{"compound": "Li9NS3", "space_group": "Pm-3m", "system": "evaluated at temperature T = 300 K", "method": "DFT-r2SCAN", "frequency at which the normalised accumulated lattice thermal conductivity for 100 nm crystallites reaches 50% [cm^-1]": 106, "frequency at which the normalised accumulated lattice thermal conductivity for 100 nm crystallites reaches 90% [cm^-1]": 326}
{"compound": "La2SnS5", "space_group": "Pbam", "system": "at 300 K", "method": "DFT-r2SCAN", "frequency at which the normalised accumulated lattice thermal conductivity for 100 nm crystallites reaches 50% [cm^-1]": 72, "frequency at which the normalised accumulated lattice thermal conductivity for 100 nm crystallites reaches 90% [cm^-1]": 167}
{"compound": "MnIn2TiO6", "space_group": "R3", "system": "evaluated at temperature T = 600 K", "method": "r²SCAN+U", "frequency at which the normalised accumulated lattice thermal conductivity for 100 nm crystallites reaches 50% [cm^-1]": 73, "frequency at which the normalised accumulated lattice thermal conductivity for 100 nm crystallites reaches 90% [cm^-1]": 173}
{"compound": "ordered NiSe0.5S0.5", "space_group": "Cmm2", "system": "evaluated at temperature T = 300 K", "method": "DFT-r2SCAN", "frequency at which the normalised accumulated lattice thermal conductivity for 100 nm crystallites reaches 50% [cm^-1]": 44, "frequency at which the normalised accumulated lattice thermal conductivity for 100 nm crystallites reaches 90% [cm^-1]": 77}
{"compound": "Sc2Te3", "space_group": "C2/m", "system": "evaluated at temperature T = 300 K", "method": "r²SCAN+rVV10", "frequency at which the normalised accumulated lattice thermal conductivity for 100 nm crystallites reaches 50% [cm^-1]": 48, "frequency at which the normalised accumulated lattice thermal conductivity for 100 nm crystallites reaches 90% [cm^-1]": 125}
{"compound": "KSbS2", "space_group": "C2/c", "system": "evaluated at temperature T = 300 K", "method": "r²SCAN+rVV10", "frequency at which the normalised accumulated lattice thermal conductivity for 100 nm crystallites reaches 50% [cm^-1]": 39, "frequency at which the normalised accumulated lattice thermal conductivity for 100 nm crystallites reaches 90% [cm^-1]": 161}
{"compound": "Ca4Bi2O9", "space_group": "P-3c1", "system": "at 300 K", "method": "DFT-r2SCAN", "frequency at which the normalised accumulated lattice thermal conductivity for 100 nm crystallites reaches 50% [cm^-1]": 63, "frequency at which the normalised accumulated lattice thermal conductivity for 100 nm crystallites reaches 90% [cm^-1]": 197}
{"compound": "Sr2MgBiSb", "space_group": "Cmc2_1", "system": "evaluated at temperature T = 300 K", "method": "r²SCAN+rVV10", "frequency at which the normalised accumulated lattice thermal conductivity for 100 nm crystallites reaches 50% [cm^-1]": 41, "frequency at which the normalised accumulated lattice thermal conductivity for 100 nm crystallites reaches 90% [cm^-1]": 92}
{"compound": "MoSeCl3", "space_group": "C2/c", "system": "evaluated at temperature T = 300 K", "method": "r²SCAN+U+rVV10", "frequency at which the normalised accumulated lattice thermal conductivity for 100 nm crystallites reaches 50% [cm^-1]": 29, "frequency at which the normalised accumulated lattice thermal conductivity for 100 nm crystallites reaches 90% [cm^-1]": 98}
{"compound": "CoVO4", "space_group": "C2/m", "system": "evaluated at temperature T = 600 K", "method": "r²SCAN+U", "frequency at which the normalised accumulated lattice thermal conductivity for 100 nm crystallites reaches 50% [cm^-1]": 135, "frequency at which the normalised accumulated lattice thermal conductivity for 100 nm crystallites reaches 90% [cm^-1]": 381}
{"compound": "Cu2MoSe4", "space_group": "P-42m", "system": "at 600 K", "method": "r²SCAN+rVV10", "frequency at which the normalised accumulated lattice thermal conductivity for 100 nm crystallites reaches 50% [cm^-1]": 46, "frequency at which the normalised accumulated lattice thermal conductivity for 100 nm crystallites reaches 90% [cm^-1]": 98}
{"compound": "ZnAl2Te4", "space_group": "I-4", "system": "at 300 K", "method": "r²SCAN+rVV10", "frequency at which the normalised accumulated lattice thermal conductivity for 100 nm crystallites reaches 50% [cm^-1]": 45, "frequency at which the normalised accumulated lattice thermal conductivity for 100 nm crystallites reaches 90% [cm^-1]": 85}
{"compound": "SrLa2Se4", "space_group": "Fd-3m", "system": "evaluated at temperature T = 600 K", "method": "r²SCAN+rVV10", "frequency at which the normalised accumulated lattice thermal conductivity for 100 nm crystallites reaches 50% [cm^-1]": 34, "frequency at which the normalised accumulated lattice thermal conductivity for 100 nm crystallites reaches 90% [cm^-1]": 121}
{"compound": "titanite-type CaAlSiO4F", "system": "evaluated at temperature T = 300 K", "method": "DFT-r2SCAN", "frequency at which the normalised accumulated lattice thermal conductivity for 100 nm crystallites reaches 50% [cm^-1]": 155, "frequency at which the normalised accumulated lattice thermal conductivity for 100 nm crystallites reaches 90% [cm^-1]": 428}
{"compound": "Ca9Sn3N2", "space_group": "P-3m1", "system": "at 600 K", "method": "DFT-r2SCAN", "frequency at which the normalised accumulated lattice thermal conductivity for 100 nm crystallites reaches 50% [cm^-1]": 56, "frequency at which the normalised accumulated lattice thermal conductivity for 100 nm crystallites reaches 90% [cm^-1]": 154}
{"compound": "Ba7Ti2Nb4O21", "space_group": "R-3m", "system": "evaluated at temperature T = 600 K", "method": "DFT-r2SCAN", "frequency at which the normalised accumulated lattice thermal conductivity for 100 nm crystallites reaches 50% [cm^-1]": 62, "frequency at which the normalised accumulated lattice thermal conductivity for 100 nm crystallites reaches 90% [cm^-1]": 303}
{"compound": "Gd2GeO5", "space_group": "C2/c", "system": "at 600 K", "method": "DFT-r2SCAN", "frequency at which the normalised accumulated lattice thermal conductivity for 100 nm crystallites reaches 50% [cm^-1]": 50, "frequency at which the normalised accumulated lattice thermal conductivity for 100 nm crystallites reaches 90% [cm^-1]": 284}
{"compound": "MgZn2S3", "space_group": "Cmc2_1", "system": "evaluated at temperature T = 300 K", "method": "DFT-r2SCAN", "frequency at which the normalised accumulated lattice thermal conductivity for 100 nm crystallites reaches 50% [cm^-1]": 67, "frequency at which the normalised accumulated lattice thermal conductivity for 100 nm crystallites reaches 90% [cm^-1]": 143}
{"compound": "Cu2InAlSe4", "space_group": "I-4", "system": "evaluated at temperature T = 300 K", "method": "DFT-r2SCAN", "frequency at which the normalised accumulated lattice thermal conductivity for 100 nm crystallites reaches 50% [cm^-1]": 43, "frequency at which the normalised accumulated lattice thermal conductivity for 100 nm crystallites reaches 90% [cm^-1]": 81}
{"compound": "Ba2SnS3F2", "space_group": "Pnma", "system": "evaluated at temperature T = 600 K", "method": "DFT-r2SCAN", "frequency at which the normalised accumulated lattice thermal conductivity for 100 nm crystallites reaches 50% [cm^-1]": 41, "frequency at which the normalised accumulated lattice thermal conductivity for 100 nm crystallites reaches 90% [cm^-1]": 104}
{"compound": "MgAl3SiO6(BO3)", "space_group": "Pnma", "system": "at 600 K", "method": "DFT-r2SCAN", "frequency at which the normalised accumulated lattice thermal conductivity for 100 nm crystallites reaches 50% [cm^-1]": 112, "frequency at which the normalised accumulated lattice thermal conductivity for 100 nm crystallites reaches 90% [cm^-1]": 343}
{"compound": "SrMnAsF", "space_group": "P4/nmm", "system": "evaluated at temperature T = 600 K", "method": "DFT-r2SCAN", "frequency at which the normalised accumulated lattice thermal conductivity for 100 nm crystallites reaches 50% [cm^-1]": 74, "frequency at which the normalised accumulated lattice thermal conductivity for 100 nm crystallites reaches 90% [cm^-1]": 175}
{"compound": "CuCo3(PO4)4", "space_group": "Pm", "system": "at 300 K", "method": "r²SCAN+U", "frequency at which the normalised accumulated lattice thermal conductivity for 100 nm crystallites reaches 50% [cm^-1]": 79, "frequency at which the normalised accumulated lattice thermal conductivity for 100 nm crystallites reaches 90% [cm^-1]": 215}
{"compound": "YScO2(O2)", "space_group": "Cm", "system": "evaluated at temperature T = 600 K", "method": "DFT-r2SCAN", "frequency at which the normalised accumulated lattice thermal conductivity for 100 nm crystallites reaches 50% [cm^-1]": 114, "frequency at which the normalised accumulated lattice thermal conductivity for 100 nm crystallites reaches 90% [cm^-1]": 253}